{"compound": "CaCdSi", "space_group": "Cmcm", "method": "MACE-MPA-0 (machine-learned potential)", "remark": "doubtful: it relaxed to a cell whose proportions differ from the given one's by over 8%", "volume per atom [Å^3/atom]": 22.7}
{"compound": "Pb₅CdSe₆", "space_group": "C2/m", "method": "DFT-LDA", "volume per atom [Å^3/atom]": 26.2}